With PBEsol, we obtain for InRhMn₂ (F4̄3m, no. 216) (remark: not the ground state) a lowest ω_opt(Γ) (< 0 if imaginary) of 147.6 cm^-1.